First-principles data

Task: estimate the r2SCAN meta-GGA result for Sr2ZnSn3 (P63/mmc, hexagonal).
Answer: modulus of the zinc nuclear quadrupole coupling e²Qq/h 27.8 MHz and highest nuclear quadrupole resonance frequency of zinc 8.34 MHz

Task: estimate the r2SCAN meta-GGA result for La2MgAg3In4 (P-4m2, tetragonal).
Answer: modulus of the magnesium nuclear quadrupole coupling e²Qq/h 3.36 MHz and highest nuclear quadrupole resonance frequency of magnesium 1.01 MHz

Task: estimate the r2SCAN meta-GGA result for Hf2AuAl (P4/mmm).
Answer: modulus of the aluminum nuclear quadrupole coupling e²Qq/h 9.49 MHz and highest nuclear quadrupole resonance frequency of aluminum 2.85 MHz

Q: What does r2SCAN meta-GGA give for K4V2O5S2 (C2/m, monoclinic)?
A: The modulus of the sulfur nuclear quadrupole coupling e²Qq/h is 7.55 MHz and the highest nuclear quadrupole resonance frequency of sulfur is 4.14 MHz.

Q: What does r²SCAN+rVV10 give for SrAg2SnSe2S2 (C2)?
A: The modulus of the sulfur nuclear quadrupole coupling e²Qq/h is 18.7 MHz and the highest nuclear quadrupole resonance frequency of sulfur is 10.1 MHz.

Task: estimate the r2SCAN meta-GGA result for La4MgAl (C2/m, monoclinic).
Answer: modulus of the aluminum nuclear quadrupole coupling e²Qq/h 1.55 MHz and highest nuclear quadrupole resonance frequency of aluminum 0.456 MHz

Q: What does r²SCAN+rVV10 give for Ba2MgPd3Sb4 (P-4m2)?
A: The modulus of the magnesium nuclear quadrupole coupling e²Qq/h is 0.943 MHz and the highest nuclear quadrupole resonance frequency of magnesium is 0.283 MHz.

Q: What does r2SCAN meta-GGA give for K2LiIF6 (P-1, triclinic)?
A: The modulus of the lithium nuclear quadrupole coupling e²Qq/h is 0.526 MHz, the highest nuclear quadrupole resonance frequency of lithium is 0.268 MHz, the principal component of the electric field gradient at the iodine site is -219 ×10²¹ V/m², the asymmetry parameter η of the I EFG tensor is 0.02, the modulus of the iodine nuclear quadrupole coupling e²Qq/h is 3639 MHz and the highest nuclear quadrupole resonance frequency of iodine is 1092 MHz.

Q: What does r2SCAN meta-GGA give for SrCa2WO6 (R-3, rhombohedral)?
A: The modulus of the calcium nuclear quadrupole coupling e²Qq/h is 3.56 MHz, the highest nuclear quadrupole resonance frequency of calcium is 0.762 MHz, the principal component of the electric field gradient at the tungsten site is -7.37 ×10²¹ V/m², the asymmetry parameter η of the W EFG tensor is 0.00, the principal component of the electric field gradient at the oxygen site is -1.27 ×10²¹ V/m² and the asymmetry parameter η of the O EFG tensor is 0.46.

Q: What does r2SCAN meta-GGA give for Sr2Au4Sn3Ge (P-4m2, tetragonal)?
A: The modulus of the germanium nuclear quadrupole coupling e²Qq/h is 32.5 MHz and the highest nuclear quadrupole resonance frequency of germanium is 5.41 MHz.

Q: What does r²SCAN+rVV10 give for α-ZrNCl?
A: The modulus of the nitrogen nuclear quadrupole coupling e²Qq/h is 0.273 MHz, the highest nuclear quadrupole resonance frequency of nitrogen is 0.225 MHz, the principal component of the electric field gradient at the chlorine site is -3.94 ×10²¹ V/m², the asymmetry parameter η of the Cl EFG tensor is 0.79, the modulus of the chlorine nuclear quadrupole coupling e²Qq/h is 7.78 MHz and the highest nuclear quadrupole resonance frequency of chlorine is 4.28 MHz.

Q: What does r²SCAN+U+rVV10 give for Cs4MnAs2Cl12 (R-3m, rhombohedral)?
A: The modulus of the arsenic nuclear quadrupole coupling e²Qq/h is 43.6 MHz and the highest nuclear quadrupole resonance frequency of arsenic is 21.8 MHz.

Task: estimate the r2SCAN meta-GGA result for ZrNbCu2Sn4 (P4mm, tetragonal).
Answer: modulus of the niobium nuclear quadrupole coupling e²Qq/h 43.1 MHz, highest nuclear quadrupole resonance frequency of niobium 7.18 MHz, principal component of the electric field gradient at the copper site -0.36 ×10²¹ V/m², asymmetry parameter η of the Cu EFG tensor 0.30, modulus of the copper nuclear quadrupole coupling e²Qq/h 1.91 MHz and highest nuclear quadrupole resonance frequency of copper 0.970 MHz

Q: What does r2SCAN meta-GGA give for Ca2MnP2 (Ibam, orthorhombic)?
A: The modulus of the manganese nuclear quadrupole coupling e²Qq/h is 14.9 MHz, the highest nuclear quadrupole resonance frequency of manganese is 4.13 MHz, the principal component of the electric field gradient at the phosphorus site is -0.94 ×10²¹ V/m² and the asymmetry parameter η of the P EFG tensor is 0.01.

Q: What does r2SCAN meta-GGA give for Mg3PdPt2Ga3 (P-62m, hexagonal)?
A: The modulus of the palladium nuclear quadrupole coupling e²Qq/h is 111 MHz, the highest nuclear quadrupole resonance frequency of palladium is 33.4 MHz, the principal component of the electric field gradient at the gallium site is 5.00 ×10²¹ V/m², the asymmetry parameter η of the Ga EFG tensor is 0.34, the modulus of the gallium nuclear quadrupole coupling e²Qq/h is 20.7 MHz and the highest nuclear quadrupole resonance frequency of gallium is 10.5 MHz.

Task: estimate the r²SCAN+rVV10 result for K3Na3CaI8 (R-3m, rhombohedral).
Answer: modulus of the sodium nuclear quadrupole coupling e²Qq/h 0.195 MHz, highest nuclear quadrupole resonance frequency of sodium 0.098 MHz, principal component of the electric field gradient at the calcium site 0.28 ×10²¹ V/m², asymmetry parameter η of the Ca EFG tensor 0.00, modulus of the calcium nuclear quadrupole coupling e²Qq/h 0.279 MHz and highest nuclear quadrupole resonance frequency of calcium 0.060 MHz

Q: What does r2SCAN meta-GGA give for Sr2CuS3 (Immm, orthorhombic)?
A: The modulus of the copper nuclear quadrupole coupling e²Qq/h is 9.91 MHz and the highest nuclear quadrupole resonance frequency of copper is 5.46 MHz.

Task: estimate the r2SCAN meta-GGA result for Ca2Pd3InGe4 (P-4m2, tetragonal).
Answer: modulus of the indium nuclear quadrupole coupling e²Qq/h 67.9 MHz and highest nuclear quadrupole resonance frequency of indium 11.3 MHz

Q: What does r2SCAN meta-GGA give for Ba(IO3)2 (C2/c, monoclinic)?
A: The modulus of the iodine nuclear quadrupole coupling e²Qq/h is 910 MHz and the highest nuclear quadrupole resonance frequency of iodine is 273 MHz.

Q: What does r2SCAN meta-GGA give for Sc2VInN (P4/mmm, tetragonal)?
A: The modulus of the vanadium nuclear quadrupole coupling e²Qq/h is 11.5 MHz, the highest nuclear quadrupole resonance frequency of vanadium is 2.47 MHz, the principal component of the electric field gradient at the indium site is -1.37 ×10²¹ V/m², the asymmetry parameter η of the In EFG tensor is 0.00, the modulus of the indium nuclear quadrupole coupling e²Qq/h is 25.5 MHz and the highest nuclear quadrupole resonance frequency of indium is 4.25 MHz.

Q: What does r²SCAN+rVV10 give for Rb3AuO (P63/mmc, hexagonal)?
A: The modulus of the oxygen nuclear quadrupole coupling e²Qq/h is 1.65 MHz and the highest nuclear quadrupole resonance frequency of oxygen is 0.496 MHz.

Q: What does r2SCAN meta-GGA give for Ti2NiN (Cmcm, orthorhombic)?
A: The modulus of the nitrogen nuclear quadrupole coupling e²Qq/h is 0.109 MHz and the highest nuclear quadrupole resonance frequency of nitrogen is 0.084 MHz.

Q: What does r2SCAN meta-GGA give for Sc2Pd9Cu (P4/mmm, tetragonal)?
A: The modulus of the copper nuclear quadrupole coupling e²Qq/h is 2.45 MHz and the highest nuclear quadrupole resonance frequency of copper is 1.23 MHz.

Task: estimate the r²SCAN+rVV10 result for RbLa2CuSe4 (Cmcm, orthorhombic).
Answer: modulus of the lanthanum nuclear quadrupole coupling e²Qq/h 5.80 MHz, highest nuclear quadrupole resonance frequency of lanthanum 1.24 MHz, principal component of the electric field gradient at the copper site -1.81 ×10²¹ V/m², asymmetry parameter η of the Cu EFG tensor 0.79, modulus of the copper nuclear quadrupole coupling e²Qq/h 9.61 MHz and highest nuclear quadrupole resonance frequency of copper 5.28 MHz

Q: What does r2SCAN meta-GGA give for NaPt5Ge2 (Immm, orthorhombic)?
A: The modulus of the germanium nuclear quadrupole coupling e²Qq/h is 48.2 MHz and the highest nuclear quadrupole resonance frequency of germanium is 7.69 MHz.

Task: estimate the r²SCAN+U+rVV10 result for HfTiI6 (C2/m).
Answer: modulus of the titanium nuclear quadrupole coupling e²Qq/h 30.5 MHz and highest nuclear quadrupole resonance frequency of titanium 6.20 MHz

Q: What does r²SCAN+rVV10 give for ordered Sr2Sb0.5As0.5 (P4/mmm, tetragonal)?
A: The modulus of the antimony nuclear quadrupole coupling e²Qq/h is 2.69 MHz, the highest nuclear quadrupole resonance frequency of antimony is 0.808 MHz, the principal component of the electric field gradient at the arsenic site is 0.15 ×10²¹ V/m², the asymmetry parameter η of the As EFG tensor is 0.00, the modulus of the arsenic nuclear quadrupole coupling e²Qq/h is 1.15 MHz and the highest nuclear quadrupole resonance frequency of arsenic is 0.577 MHz.

Task: estimate the r2SCAN meta-GGA result for Mg6RuGa2 (P-62m).
Answer: modulus of the gallium nuclear quadrupole coupling e²Qq/h 29.8 MHz and highest nuclear quadrupole resonance frequency of gallium 14.9 MHz

Q: What does r2SCAN meta-GGA give for NiPd2B (Pmma, orthorhombic)?
A: The modulus of the boron nuclear quadrupole coupling e²Qq/h is 0.487 MHz and the highest nuclear quadrupole resonance frequency of boron is 0.272 MHz.

Q: What does r²SCAN+rVV10 give for Y3InO (Ama2, orthorhombic)?
A: The modulus of the oxygen nuclear quadrupole coupling e²Qq/h is 0.950 MHz and the highest nuclear quadrupole resonance frequency of oxygen is 0.285 MHz.

Q: What does r²SCAN+rVV10 give for KCuHfTe2S (Cmcm, orthorhombic)?
A: The modulus of the copper nuclear quadrupole coupling e²Qq/h is 15.0 MHz, the highest nuclear quadrupole resonance frequency of copper is 8.22 MHz, the principal component of the electric field gradient at the hafnium site is -6.39 ×10²¹ V/m², the asymmetry parameter η of the Hf EFG tensor is 0.01, the modulus of the hafnium nuclear quadrupole coupling e²Qq/h is 521 MHz and the highest nuclear quadrupole resonance frequency of hafnium is 112 MHz.

Q: What does r2SCAN meta-GGA give for HfMoSb4 (Cm, monoclinic)?
A: The modulus of the molybdenum nuclear quadrupole coupling e²Qq/h is 4.27 MHz and the highest nuclear quadrupole resonance frequency of molybdenum is 1.21 MHz.